7-layer stack of BN in Ab Bc Ca Ab Bc Ca Ab stacking, site order: bottom to top, uppercase = anion by optB86b-vdW (remark: not checked against measurements) -> spacing between the facing atomic planes of layers 1 and 2 (from the bottom) 3.258 Å, spacing between the facing atomic planes of layers 2 and 3 (from the bottom) 3.249 Å, spacing between the facing atomic planes of layers 3 and 4 (from the bottom) 3.248 Å, spacing between the facing atomic planes of layers 4 and 5 (from the bottom) 3.248 Å, spacing between the facing atomic planes of layers 5 and 6 (from the bottom) 3.249 Å, spacing between the facing atomic planes of layers 6 and 7 (from the bottom) 3.258 Å
a-In–Ga–Zn–O with cation ratio In:Ga:Zn = 2:2:1, O atom (neighbours Ga at 1.78 Å (which has 4 O), Zn at 2.00 Å (5 O), In at 2.08 Å (6 O); 3.02 Å from the defect) at interstitial H (charge -1; as H on metal; nearest metals Ga at 1.6 Å, Ga at 2.4 Å, Zn at 2.5 Å, Zn at 3.0 Å and In at 3.5 Å) by r2SCAN (remark: not checked against measurements; a learned potential made the glass; usually not the lowest form at this charge; includes a lasting rearrangement of the glass; without the cell's charged background, about 0.2 eV higher per unit of positive charge; with the core hole its sign may differ) -> initial-state O 1s binding-energy shift (relative to its element's mean in the defect-free film) -0.66 eV, initial-state O 1s binding-energy shift (relative to the same atom without the defect) -0.75 eV
diamond cubic Si [Fd-3m], interstitial N, charge +1, no free-carrier scattering, 1e20 defects/cm³ by HSE06 (partly with r2SCAN force constants) + T-matrix and Boltzmann transport (remark: the same calculation in r2SCAN missed its lab check on dopants that give free carriers; from a small supercell, whose images affect the defect strongly) -> mean phonon-defect scattering rate from the force-constant change alone (1 THz) 0.44 ns⁻¹, mean phonon-defect scattering rate from the force-constant change alone (1.5 THz) 3.6 ns⁻¹, mean phonon-defect scattering rate from the force-constant change alone (2 THz) 33 ns⁻¹, mean phonon-defect scattering rate from the force-constant change alone (3 THz) 64 ns⁻¹, mean phonon-defect scattering rate from the force-constant change alone (4 THz) 88 ns⁻¹, mean phonon-defect scattering rate from the force-constant change alone (6 THz) 87 ns⁻¹
HCl adsorbed on bare C(100)-(2×1), symmetric-dimer reconstruction, coverage 0.99 per nm², reacted: split into Cl (on C) and H (on C), 1 Cl-H bond opened by ωB97M-V//r2SCAN+rVV10 (remark: the same calculation in r2SCAN+rVV10 missed its lab check; other products may be lower) -> reactive adsorption energy from the gas (negative if exothermic) -2.43 eV
LaF3(0001), reaction La* + F* + CH4(g) → La(CH3)* + HF(g) at a top La atom (originally bonded to 9 F), 1.33 nm² cell by ωB97M-V//r2SCAN+rVV10 (remark: not checked against measurements) -> reaction energy of the ligand's uptake 2.99 eV
atomic B adsorbed on Al-terminated Al3Ti(110) by optB88-vdW//rev-vdW-DF2 (remark: the same calculation in rev-vdW-DF2 missed its lab check; the surface itself rearranges) -> formation energy (against BH3(g) and H2(g)) 0.27 eV
a-In–Ga–Zn–O with cation ratio In:Ga:Zn = 5:1:6, Zn atom (neighbours O at 1.95, 1.98 and 2.08 Å; H at 1.75 Å; nearest metal Zn at 2.80 Å; 1.75 Å from the defect) at interstitial H (charge -1; as H on metal; nearest metals Zn at 1.7 Å, Zn at 1.8 Å, Zn at 2.7 Å, Zn at 3.1 Å and Zn at 3.2 Å) by LAK on r2SCAN geometries (remark: such values missed their lab check; a learned potential made the glass; usually not the lowest form at this charge) -> quadrupole coupling C_Q of ⁶⁷Zn 29.3 MHz, field-gradient asymmetry η 0.39
homogeneous gas reaction in which Ni(PF3)3 oxidatively adds Si2H6 to afford Ni(SiH3)2(PF3)3 by ωB97X-D3(BJ) -> Hirshfeld charge on the Ni in the first reactant -0.19 e, Si-Si distance (reacting bond in the second reactant) 2.33 Å, Si-Si Mayer bond order (reacting bond in the second reactant) 0.95, Hirshfeld charge on the Si at the reaction site in the second reactant 0.2 e
amorphous InGaZnO4 cooled from the melt at 3 K/ps, Zn atom (bonded to 4 O; 2.39 Å from the defect) at interstitial H (charge -1; as a hydroxyl; nearest metals Ga at 2.4 Å, In at 2.4 Å, Zn at 2.4 Å, In at 2.7 Å and Ga at 3.4 Å) by r2SCAN (remark: such values missed their lab check; a learned potential made the glass; metals trap two of the electrons, and in HSE06 such forms are almost never as stable as charge +1; includes a lasting rearrangement of the glass) -> quadrupole coupling C_Q of ⁶⁷Zn 22.8 MHz, field-gradient asymmetry η 0.16
bare β-Si3N4(0001), band of the twist of CH2 bonded to C and N (mixed with the wag of CH2 bonded to C and N; the higher in wavenumber of 2 such; 3 modes per cell) at the reacting site after the step Hf(NEtMe)4 → Hf(NEtMe)3* + NEtMe*, 1.5 nm² cell by PBEsol (remark: not checked against measurements; the product may have lower forms; rough, from few k-points) -> infrared intensity (per cell, summed over both in-plane directions) 35 km/mol
bare (100) face of TiN, tetrakis(dimethylamido)molybdenum adsorbed, in-plane cell area 1.16 nm² by RPBE//r2SCAN+rVV10 (remark: not checked against measurements; crowded by its periodic images) -> molecular adsorption energy (negative if bound) 0.73 eV
CH3N(CH)CH2 on the (111) surface of nickel by rev-vdW-DF2 -> net Bader charge on the adsorbate -0.36 e, work function change on adsorption (one adsorbate per 0.85 nm²) -1.21 eV, highest harmonic wavenumber of the adsorbate 3039 cm-1
OH⁻-induced splitting of the Si–N bond of the water-solvated silicon nitride cluster Si(OH)3-NH2, no further explicit waters, etchant at 1 mol/L, associative path by ωB97M-V/SMD//B3LYP-D4 (remark: this method missed its lab check; with so few waters the separated reactants lie too high, so the etchant seems too reactive; ωB97M-V's Si-N barriers are far below those from measured etch rates) -> gas-phase electronic part of the Gibbs energy barrier at 25 °C 165.1 kJ/mol, continuum solvation part of the Gibbs energy barrier at 25 °C -95.2 kJ/mol, zero-point part of the Gibbs energy barrier at 25 °C 8.5 kJ/mol, thermal enthalpy part of the Gibbs energy barrier at 25 °C -4.8 kJ/mol, entropic (-TΔS) part of the Gibbs energy barrier at 25 °C 11.5 kJ/mol
an isolated pair of neutral Sr atoms, lowest electronic state found, spin-unrestricted by scalar-relativistic r2SCAN (remark: spin-contaminated, so the true ground state's may differ) -> net number of unpaired spins (0.3 Å apart) 0.00, net number of unpaired spins (1.2 Å apart) 0.00, net number of unpaired spins (1.3 Å apart) 0.00, net number of unpaired spins (1.4 Å apart) 0.00, net number of unpaired spins (3 Å apart) 0.00, net number of unpaired spins (3.25 Å apart) 0.00
α-cristobalite SiO2(101) slab with single (Q3) silanols at a coverage of 4.9 nm⁻², surface O atom (bonded to Si, and to Si of the adsorbate; level with the adsorbate-free surface's top heavy atom) beside the adsorbed product of the step O-SiMe2(NMe2)* + H → O-SiMe(NMe2)(CH2)* + H2 (earlier: SiMe2(NMe2)2 binds at O-H and loses NMe2 as HNMe2), surface coverage 0.61 nm⁻² by PBEsol ΔSCF on r2SCAN+rVV10 geometries (remark: its lab check passed, but had no case like this; the product may have lower forms) -> core-level O 1s binding energy (from the vacuum level of the adsorbate-free surface, calibrated to one measured line) 537.72 eV, core-level O 1s binding-energy shift (relative to the substrate's own line) -0.22 eV
TiO2:Ga,H (rutile, 2 Ga_Ti + 2 H_i in 8 f.u.), configuration: lowest energy found, geometry: stress-free, space group: P1, axes: ideal rutile with a ≤ b, single domain, 0 K, fixed strain by r2SCAN+rVV10 with PBEsol's Born charges and ε∞ (remark: this method missed its lab check; undoped rutile TiO2 comes out much too soft) -> permittivity between fields of ±1 MV/cm (along c) 82.9, polarization induced by 1 MV/cm (along c, in the stiffer sense) 7.09 μC/cm², energy density stored at 1 MV/cm (along c, in the stiffer sense) 3.47 J/cm³, polarization induced by 1 MV/cm (along c, in the softer sense) 7.41 μC/cm², energy density stored at 1 MV/cm (along c, in the softer sense) 3.69 J/cm³
In-Zn-O in the amorphous phase (In:Zn at. ratio 5:1), In atom (neighbours O at 2.10, 2.13, 2.13, 2.18 and 2.19 Å; H at 2.12 Å; nearest metal Zn at 3.07 Å; 2.12 Å from the defect) at interstitial H (charge 0; as H on metal; nearest metals In at 2.0 Å, In at 2.1 Å, Zn at 3.1 Å, In at 3.2 Å and In at 3.5 Å) by HSE06 on r2SCAN geometries (remark: a learned potential made the glass; the structure isn't a minimum in HSE06; this method's Ga and In couplings were 30 to 70% too small in two measured radicals; the isotropic part lacks core polarization; this form is never the stable one in HSE06) -> isotropic ¹¹⁵In hyperfine coupling -290 MHz, principal ¹¹⁵In hyperfine value (smallest in size) -258 MHz, principal ¹¹⁵In hyperfine value (middle in size) -303 MHz, principal ¹¹⁵In hyperfine value (largest in size) -310 MHz
gas-phase reaction CF3C(O)CCOH → OHCCCO + CF3 by a collision-limit estimate on ωB97M(2)//PBE0-D3(BJ) with Lindemann falloff (remark: not checked against measurements) -> log10 of an upper bound on the rate constant in s⁻¹ (300 °C, in 100 Pa of N2) -8.9
slab model of the tetragonal ZrO2 (110) surface (P42/nmc, free-standing, 6 cation layers), 3.6 × 3.6 × 5.2 Å cell setting, bare surfaces, lateral lattice parameters relaxed, areas from the unrelaxed slab by HSE06 on r2SCAN+rVV10 geometries (remark: not checked against measurements; the k-mesh can miss a band edge) -> electron affinity (from the bulk band edge, mean of both faces) 3.24 eV
silicon adatom on the mixed hafnium–silicon termination of FeB-type HfSi(001), bulk-terminated, minimum-surface-energy termination by RPBE + transition-state theory with r2SCAN vibrations (remark: the same calculation in r2SCAN missed its lab check on pure metals' adatoms; a lower path may exist; this ideal face wouldn't be stable in equilibrium) -> log10 of the defect's own diffusion coefficient in cm²/s at 300 °C (across [010]) -15.6
B4C [Cm], interstitial As by DD-RSH-CAM -> distance from the As atom to its nearest neighbour, B (charge -1) 1.88 Å, distance from the As atom to its nearest neighbour, B (charge -3) 1.91 Å
interstitial H near the interface of nitrided SiO2 on 4H-SiC(11-20), 5.3 Å into the 4H-SiC from interface 2, bonded to 1 C + 1 Si at charge +1, bonded to 4 Si at charge -1 by r2SCAN (remark: one site in one model; its depth differs with its charge; the same calculation in HSE06 missed its lab check) -> effective correlation energy U (charge 0) -1.13 eV
aqueous cleavage of the Hf-O bond of Hf(OH)3-OTi(OH)3 (a cluster model of doped or mixed HfO2) by HF with H3O⁺, 3 more waters included explicitly, 1 mol dm⁻³ etchant with its components already associated, metal first takes up the new ligand by LC-ωPBE-D3(BJ)/SMD//B3LYP-D4 (remark: this method missed its lab check; no saddle was found, so a constrained structure stands in for it; includes the metal's uptake of water; the metal may hold too few waters; forms with a further bridge, which can be much lower, were left out) -> Gibbs energy of the third transition state relative to the separated reactants (Hf-O breaks, 25 °C) -57.5 kJ/mol
tetragonal Mo2N (dimolybdenum nitride) [#141], random substitution of nitrogen by chlorine, concentration 9% on the nitrogen sublattice, 3.1 per 100 sites overall by PBEsol (remark: the perfect host distorts too; even the perfect host changes shape in PBEsol, so it may not keep this structure; not fully relaxed) -> density of states at the Fermi level 0.61 states/(eV atom)